First-principles data

Compound & Symmetry & Case & Theory & Remark & Result \\
\hline
Al1 N7 Sc6 & Immm & (001) biaxial strain, ε = -0.8% & PET-OMAD-S (machine-learned potential) & without LO-TO splitting & top zone-centre optical mode 701 1/cm \\
ScPdSn & F-43m & - & mBEEF & - & heat of formation -0.97 eV per atom \\
Mg2ZrO4 & Imma & - & HLE16 & doubtful & hole effective mass (harmonic mean over directions) 2.327 mₑ \\
Be4 O7 S1 & F$\bar{4}$3m & - & r²SCAN+D3(BJ) & - & calculated band gap E$_g$ 1.43 eV \\
S2 Te1 Zn3 & I2$_1$2$_1$2$_1$ & (001) in-plane biaxial strain of +3%, no out-of-plane cell relaxation & GGA-PBEsol & without LO-TO splitting & top zone-centre optical mode 292 1/cm \\
Cu2 Sb1 Te1 & P$\bar{6}$m2 & - & MACE-MPA-0 (machine-learned potential) & - & bulk elastic modulus 67 GPa \\
beta-AuSe & - & uniaxial [001] strain of +1% & HSE06+D3(BJ) & without LO-TO splitting & top zone-centre optical mode 237 1/cm \\
2H-WSe$_2$ & P6$_3$/mmc & shear strain of +2.4% between the [11$\bar{2}$0] and [1$\bar{1}$00] directions & GFN1-xTB (tight binding) & - & ΔE vs. the undeformed cell 2.687 meV atom⁻¹; σ$_{shear}$ 1.900 GPa \\